DFT results

When LiMnTeO$_6$ (P312) is calculated with r2SCAN, the real part of the relative permittivity at 633 nm is 4.0 and the ε″(633 nm) is 0.51. We ran r2SCAN on CaPb (P4/mmm) and found that its real part of the relative permittivity at 633 nm is -6.0 and its ε″(633 nm) is 7.1. We ran r2SCAN on AgAu$_4$Zn (C2/m) and found that its real part of the relative permittivity at 633 nm is -16 and its ε″(633 nm) is 3.9. We ran r2SCAN on Ba$_3$GaGe$_3$ (Imm2) and found that its real part of the relative permittivity at 633 nm is 9.0 and its ε″(633 nm) is 11. When Ca$_2$YZn$_6$ (P6/mmm) is calculated with r2SCAN, the real part of the relative permittivity at 633 nm is -13 and the ε″(633 nm) is 8.2. We ran r2SCAN+rVV10 on Y$_4$NBr$_3$Cl$_2$ (C2/m) and found that its real part of the relative permittivity at 633 nm is 2.1 and its ε″(633 nm) is 5.7. We ran r2SCAN on La$_2$Au$_4$Ga$_3$Sb (P$\bar{4}$m2) and found that its real part of the relative permittivity at 633 nm is -2.7 and its ε″(633 nm) is 18. We ran r2SCAN+rVV10 on ordered Y$_3$PtTe$_{1.5}$S$_{0.5}$ (C2/m) and found that its real part of the relative permittivity at 633 nm is 6.4 and its ε″(633 nm) is 4.2. We ran r2SCAN on LaRu$_2$GeC (Cmcm) and found that its real part of the relative permittivity at 633 nm is 2.0 and its ε″(633 nm) is 18. We ran r2SCAN on La3Au8Sn3 (Immm) and found that its real part of the relative permittivity at 633 nm is -11 and its ε″(633 nm) is 18. When ordered LaGa$_{3.5}$Al$_{0.5}$ (P$\bar{4}$m2) is calculated with r2SCAN, the real part of the relative permittivity at 633 nm is -5.5 and the ε″(633 nm) is 28. We ran r2SCAN on β-NiZn (Pm$\bar{3}$m) and found that its real part of the relative permittivity at 633 nm is -7.3 and its ε″(633 nm) is 15. We ran r2SCAN on Mg$_2$NiRh (P4/mmm) and found that its real part of the relative permittivity at 633 nm is -9.5 and its ε″(633 nm) is 17. We ran r2SCAN on TiVC (I$\bar{4}$2d) and found that its real part of the relative permittivity at 633 nm is 1.9 and its ε″(633 nm) is 21. When Ni$_3$Ir (C2/m) is calculated with r2SCAN, the real part of the relative permittivity at 633 nm is -15 and the ε″(633 nm) is 28. We ran r2SCAN on Ta$_2$Ni$_9$Ge (P4/mmm) and found that its real part of the relative permittivity at 633 nm is 5.7 and its ε″(633 nm) is 30. We ran r2SCAN on Y$_5$Cu$_2$Au$_3$Al$_{15}$ (I4mm) and found that its real part of the relative permittivity at 633 nm is -0.89 and its ε″(633 nm) is 27. When Hf2Ni2Ir2ZnAl (P-4m2) is calculated with r2SCAN, the real part of the relative permittivity at 633 nm is 2.0 and the ε″(633 nm) is 10. We ran r2SCAN on Ni$_2$GeP (Pnma) and found that its real part of the relative permittivity at 633 nm is -6.4 and its ε″(633 nm) is 20. When NiCuZn5 (P4/mmm) is calculated with r2SCAN, the real part of the relative permittivity at 633 nm is -11 and the ε″(633 nm) is 8.7. When NiCuIn4 (I4/mcm) is calculated with r2SCAN, the real part of the relative permittivity at 633 nm is -14 and the ε″(633 nm) is 25. We ran r2SCAN+rVV10 on La$_4$SbTeSe$_2$ (Imma) and found that its real part of the relative permittivity at 633 nm is 4.1 and its ε″(633 nm) is 3.5. We ran r2SCAN on Ca$_3$InO (Pm$\bar{3}$m) and found that its real part of the relative permittivity at 633 nm is 5.9 and its ε″(633 nm) is 5.0. When MgNiSn (F$\bar{4}$3m) is calculated with r2SCAN, the real part of the relative permittivity at 633 nm is -6.8 and the ε″(633 nm) is 8.8.